First-principles data

DFT-PBEsol run on Fe3Co6Ni4Pd2 (Cm) finished: formation energy = 0.06 eV per atom
SCAN+rVV10 run on BeHg2Te3 (Cm) finished: theoretical maximum gap around the Fermi energy = 0.430 eV, theoretical E_LUMO − E_HOMO = 0.430 eV
DFT-PBEsol run on Hf2ZrIrAu2Al3 (Amm2), neutral Hf-on-Al antisite (site 2 of 2), 36-atom cell finished: density of states N(E) averaged over approximately E_F ± 0.4 eV = 0.519 states/eV per atom
DFT-HSE06 run on MgSnSi2O6(001) (C2/c), thickness t = 10.3 Å finished: conduction band minimum below the vacuum level = 2.41 eV
DFT-r2SCAN run on Cd4ZnS4Te (Imm2), neutral S-site vacancy (site 4 of 4), 30-site supercell finished: average outward breathing displacement of the defect's nearest neighbours = -0.184 Å, maximum atomic displacement in the host lattice = 0.734 Å
r2SCAN+D4 run on Cd2SeTe(100) (P4/nmm), thickness t = 4.2 Å (remark: doubtful: it includes the strain energy of another functional's geometry) finished: E_surf = 0.41 J m⁻²
DFT-HSE06 run on Pt2SSe3, P substituting for Se (site 2 of 2) in a sheet, 1 in 12 (remark: doubtful) finished: work function = 5.61 eV
r2SCAN+rVV10 run on MgZn3SSe3 (Cm), Au-for-Mg substitution, 1 out of 4 finished: substitutional energy = 4.09 eV
optB88-vdW run on TaNi3 (R-3m), (0001) surface, 12.8 Å film finished: work function = 4.69 eV
DFT-r2SCAN run on GaAl3N3As (P3m1), neutral As-site vacancy, 32-site supercell finished: density of states N(E) averaged over approximately E_F ± 0.4 eV = 0.132 states/eV per atom
DFT-HSE06 run on YLuGe2O7 (C2), H-for-O substitution (site 3 of 4), 1 out of 21 finished: theoretical maximum gap around the Fermi energy = 3.209 eV, theoretical E_LUMO − E_HOMO = 1.177 eV, M_tot per cell = 1 μB, maximum local spin moment = 0.094 μB
DFT-HSE06 run on CrMnAs (P4/nmm) finished: density of states N(E) averaged over approximately E_F ± 0.4 eV = 0.070 states/eV per atom, maximum local spin moment = 4.432 μB; vs lab value: CrMnAs (Cu2Sb type, P4/nmm): ordered moment = 3.14 μB (for Mn, M(II) site, mainly Mn)